First-principles data

We ran HISS on an O vacancy with added N near the interface of amorphous HfO2 on amorphous In2O3 (1.3 Å into the amorphous In2O3 from interface 1) (remark: one site in one model; one charge is only metastable; the glass itself may hold the carrier; includes a wider rearrangement of the stack; an unsure charge correction; the same calculation in HSE06 missed its lab check) and found that its transition level above valence band of amorphous In2O3 (+3/+2) is 3.58 eV and its transition level above valence band of amorphous In2O3 (+3/-1) is 3.06 eV.